CuZn$_{3}$Hg$_{2}$Mg$_{2}$S$_{8}$ in Pm, No. 6 was studied in LAK, where its density of states within about 0.4 eV of the Fermi energy equals 0.307 states/eV per atom.
intermetallic VCo$_{4}$Ga$_{3}$ in Cmcm, No. 63 (under 5 GPa) was studied in r²SCAN, where its magnetic moment per atom equals 0.3 Bohr magnetons per atom.
Within BEEF-vdW, intermetallic Ru$_{3}$Co$_{2}$Rh$_{3}$ in Pmm2, No. 25 (under 7.5 GPa) is found to have a density of states within about 0.2 eV of the Fermi energy of 1.284 states/eV per atom, a spin polarization P close to the Fermi level of 5.94 % and a largest local spin magnetic moment μ$_{spin}$ of 1.456 μB.
Within PBEsol, CoCu2Al4 in C2/m (+3% biaxial strain in the (001) plane, other dimensions held) is found to have a density of states within about 0.2 eV of the Fermi energy of 0.552 states/eV per atom, an energy relative to the unstrained structure of 20.32 meV atom⁻¹ and an average in-plane stress (tensile positive) of 7.454 GPa.